DFT results

formula, symmetry, theory, E_f [eV/atom]
CuBSeS, Cc, r2SCAN, -0.3
Mg2PtSi, P63/mmc, r²SCAN+rVV10, -0.6